First-principles data

| crystal | space group | theory | remark | formation energy [eV per atom] |
|---|---|---|---|---|
| PdTi | P4/mmm | SCAN+rVV10 | doubtful: it includes the strain energy of another functional's geometry | -0.62 |
| Ca6IrSr2 | Fm-3m | SG4 | doubtful: it includes the strain energy of another functional's geometry | -0.09 |
| Al3GaMg2Pd10 | Amm2 | PET-OMat-S (machine-learned potential) | - | -0.76 |
| Ag2Ba2GaPbZn4 | C2 | MS1 | doubtful: it includes the strain energy of another functional's geometry | -0.29 |
| Br6NaRbTe | P312 | r²SCAN | doubtful: it includes the strain energy of another functional's geometry | -1.20 |
| Cu2Sc2Sn | Cmmm | r2SCAN+SOC | - | -0.46 |
| GaMg2SnSr2 | P21/m | optB86b-vdW | doubtful: it includes the strain energy of another functional's geometry | -0.48 |
| Br2Cl2Fr3K | Cmmm | r²SCAN | - | -2.09 |
| Ti2MoCoIr2Si3 | Amm2 | GGA-PBEsol | - | -0.83 |
| Ta7NbC4 | P3m1 | HSE06 | - | -0.78 |
| Au2BiSn | Pmmn | SevenNet-l3i5 (machine-learned potential) | doubtful: it relaxed to a cell whose proportions differ from the given one's by over 8% | -0.13 |
| Cu2Ga2MgSc | P-3m1 | GGA-PBEsol | - | -0.38 |
| Co9Ir5 | P3m1 | OFR2 | doubtful: it includes the strain energy of another functional's geometry | 0.07 |
| ZrTaCo4 | F-43m | HSE06 | doubtful: it includes the strain energy of another functional's geometry | 0.08 |
| AlAsGaSb | R3m | r²SCAN | - | -0.35 |
| BiInO4 | Cmmm | GGA-PBEsol | - | -1.18 |
| As4Ga5In3N4 | P3m1 | LDA | doubtful: it includes the strain energy of another functional's geometry | -0.05 |
| CsI3Yb | Pnma | GGA-PBEsol | - | -1.72 |
| MgLaCu2Ga2 | P-3m1 | LDA | doubtful: it includes the strain energy of another functional's geometry | -0.37 |
| Pu2TaRh9 | P-3m1 | GGA-PBEsol | - | -0.33 |
| Ir4SbAs3S4 | R3 | HSE06 | - | -0.74 |
| Al2HfSc4 | R-3m | HSE06 | doubtful: it includes the strain energy of another functional's geometry | -0.26 |
| BiGaIn3Sn3 | Pmm2 | LDA | doubtful: it includes the strain energy of another functional's geometry | 0.04 |
| Co3GeSi3 | Cm | HSE06 | - | -0.04 |